Within r2SCAN+rVV10//rev-vdW-DF2, NH2NH on F-precovered Ir(211) (12.8 F/nm²) (cell cross-section 1.09 nm^2) (remark: the same calculation in rev-vdW-DF2 missed its lab check on clean surfaces) is found to have a formation energy referenced to gas-phase NH3 and H2 of -0.08 eV and an adsorption energy relative to that on the clean surface (positive = destabilized) of -0.07 eV.
SiH2Cl adsorbed on Ru/Si-terminated CsCl-type RuSi(110) precovered with 2.1 tmm per nm² (0.97 nm² cell, tmm: trimethylenemethane) was studied in rev-vdW-DF2 (remark: this method missed its lab check on clean surfaces), where its formation energy (gas-phase references: SiH4, HCl, H2) equals -2.39 eV and its adsorption energy relative to that on the clean surface (positive = destabilized) equals -0.16 eV.
Al(C2H5)(dmap) adsorbed on Al/Cu-terminated θ-CuAl2(101) (dmap: 1-dimethylamino-2-propoxide) was studied in RPBE//rev-vdW-DF2 (remark: the same calculation in rev-vdW-DF2 missed its lab check), where its formation energy E_f with respect to solid aluminum and gaseous CH4, H2O, NH3 and H2 equals 5.72 eV.
Within optB88-vdW//rev-vdW-DF2, Al(iPr-amd)Cl adsorbed on Al-terminated NiAl(100) (iPr-amd: N,N'-diisopropylacetamidinate) (remark: the same calculation in rev-vdW-DF2 missed its lab check) is found to have a formation energy E_f with respect to solid aluminum and gaseous CH4, NH3, HCl and H2 of 1.54 eV.
Within HSE06, interstitial Cl in amorphous InGaZnO4 of low density (4.75 g/cm³) (at a site where it rests at charge -1 as a chloride ion, with Cl bonded to In at 2.60 Å, Zn at 2.71 Å, Fermi level at the conduction band minimum, against ½Cl2) (remark: a learned potential made the glass; not checked against measurements; one site in one model) is found to have a formation energy of the defect in the -1 charge state of -1.47 eV.
Within r2SCAN, interstitial C near the SiO2 interfaces with the +c and −c polar faces of 4H-SiC (interface model 3) (4.8 Å into the amorphous SiO2 from interface 1, the Si face, (0001), of 4H-SiC against SiO2, bonded to 1 O + 1 Si at charge +2, bonded to 1 O + 2 Si at charge -2, Fermi level at the VBM of 4H-SiC, against graphite) (remark: one site in one model; includes a wider rearrangement of the stack; the defect moves or rebonds away from this site; not checked against measurements) is found to have a formation energy, charge state 0 of 4.12 eV.